Computed values

Compound & System & Functional & Remark & Fragmentation energy at 0 K [eV] \\
\hline
unimolecular decomposition WF5(NiPr2)⁻ → NiPr2 + WF5⁻ in vacuum & - & ωB97M-V//ωB97X-D3(BJ) & not checked against measurements & 3.26 \\
the gas-phase dissociation TiCl3(Me-amd)⁺ → TiCl3 + Me-amd⁺ (rearranged) & Me-amd: N,N'-dimethylacetamidinato & ωB97M-V//ωB97X-D3(BJ) & not checked against measurements & 3.34 \\
gas-phase dissociation Fe(CO)3(thf)⁻ → Fe(CO)3⁻ + THF & thf: tetrahydrofuran & ωB97M-V//ωB97X-D3(BJ) & not checked against measurements; spin-contaminated; a ground state's spin is unsure & 0.25 \\
gas-phase dissociation MoF5(hmds)⁻ → MoF5 + hmds⁻ & hmds: bis(trimethylsilyl)amido & ωB97M-V//ωB97X-D3(BJ) & not checked against measurements & 3.43 \\
gas-phase dissociation Ge(hmds)(OH)⁺ → Ge(hmds) + OH⁺ & hmds: bis(trimethylsilyl)amido & ωB97M-V//ωB97X-D3(BJ) & not checked against measurements & 9.28 \\
the gas-phase dissociation Co(CO)2(NO)(SMe2)⁺ → Co(CO)2(SMe2) + NO⁺ & - & ωB97M-V//ωB97X-D3(BJ) & not checked against measurements; spin-contaminated & 4.32 \\
the gas-phase dissociation Nb(SiMe3)F4⁺ (rearranged) → Nb(SiMe3)F3⁺ (rearranged) + F & - & ωB97M-V//ωB97X-D3(BJ) & not checked against measurements; a ground state's spin is unsure & 5.29 \\
the gas-phase dissociation Nb(tBu)F4⁻ → NbF4 + tBu⁻ & - & ωB97M-V//ωB97X-D3(BJ) & not checked against measurements & 3.83 \\
gas-phase dissociation Co(acac)(C4H6)⁻ → Co(acac)⁻ + 1,3-C4H6 & acac: acetylacetonato, ligand: butadiene & ωB97M-V//ωB97X-D3(BJ) & not checked against measurements; a ground state's spin is unsure & 2.06 \\
gas-phase dissociation VPhCl3⁻ → VPhCl2⁻ + Cl & - & ωB97M-V//ωB97X-D3(BJ) & not checked against measurements; far from the other functionals & 4.31 \\
the gas-phase dissociation Ga(OH)(Me-amd)2⁺ → Ga(Me-amd)2⁺ + OH & Me-amd: N,N'-dimethylacetamidinato & ωB97M-V//ωB97X-D3(BJ) & not checked against measurements & 1.72 \\
gas-phase dissociation Ru(CO)2(tBu-dad)⁻ → Ru(CO)2 + tBu-dad⁻ & tBu-dad: 1,4-di-tert-butyl-1,4-diazabutadiene & ωB97M-V//ωB97X-D3(BJ) & not checked against measurements & 4.25 \\
gas-phase dissociation MgCl(NEtMe)⁻ → Mg(NEtMe)⁻ + Cl & - & ωB97M-V//ωB97X-D3(BJ) & not checked against measurements & 4.34 \\
gas-phase dissociation Zr(NMe2)3(SMe)⁺ → Zr(NMe2)2(SMe) + NMe2⁺ (rearranged) & - & ωB97M-V//ωB97X-D3(BJ) & not checked against measurements & 2.49 \\
gas-phase dissociation VH(vinyl)3⁻ (rearranged) → V(vinyl)3 + H⁻ & - & ωB97M-V//ωB97X-D3(BJ) & not checked against measurements & 3.22 \\
gas-phase dissociation Nb(O)H(OiPr)2⁻ → Nb(O)H(OiPr) + OiPr⁻ & - & ωB97M-V//ωB97X-D3(BJ) & not checked against measurements & 3.77 \\
gas-phase dissociation Ga(OH)(Me-amd)2⁻ (rearranged) → Ga(Me-amd)2⁻ (rearranged) + OH & Me-amd: N,N'-dimethylacetamidinato & ωB97M-V//ωB97X-D3(BJ) & not checked against measurements; the ion is at best metastable; a dipole-bound anion wouldn't show in this basis & 3.15 \\
the gas-phase dissociation SbH2(OtBu)⁻ → SbH(OtBu) + H⁻ & - & ωB97M-V//ωB97X-D3(BJ) & not checked against measurements & 2.01 \\
gas-phase dissociation CoCp(CO)(py)⁺ → CoCp(py) + CO⁺ & py: pyridine & ωB97M-V//ωB97X-D3(BJ) & not checked against measurements; the double hybrid and the other functionals disagree & 9.72 \\
gas-phase dissociation Si(NMe2)2(NEtMe)⁺ → Si(NMe2)(NEtMe) + NMe2⁺ (rearranged) & - & ωB97M-V//ωB97X-D3(BJ) & not checked against measurements & 2.89 \\
the gas-phase dissociation PH(NMe2)⁺ → PH + NMe2⁺ (rearranged) & - & ωB97M-V//ωB97X-D3(BJ) & not checked against measurements & 2.11 \\
gas-phase dissociation AsMe2(OiPr)⁻ → AsMe2 + OiPr⁻ & - & ωB97M-V//ωB97X-D3(BJ) & not checked against measurements; the ion is at best metastable & 0.74 \\
gas-phase dissociation PMe2(OiPr)⁺ → PMe(OiPr)⁺ + CH3 & - & ωB97M-V//ωB97X-D3(BJ) & not checked against measurements & 2.28 \\
gas-phase dissociation Cu(dmap)⁺ → Cu + dmap⁺ (rearranged) & dmap: 1-dimethylamino-2-propoxo & ωB97M-V//ωB97X-D3(BJ) & not checked against measurements & 0.37 \\